Calculated properties

At the HSE06 level, the P<sub>In</sub>-C<sub>P</sub> complex in zinc-blende indium monophosphide (charge 0, spin 1/2, about Cs symmetry, nucleus: P with 3 In at 2.56 to 2.58 Å and 1 P at 2.60 Å, with the most spin) (remark: the isotropic part lacks core polarization) shows a ³¹P HFC A<sub>xx</sub> (principal value of smallest magnitude) of 732 MHz, a ³¹P A-tensor principal component of second-largest magnitude of 736 MHz and a ³¹P A-tensor principal component of greatest magnitude of 933 MHz.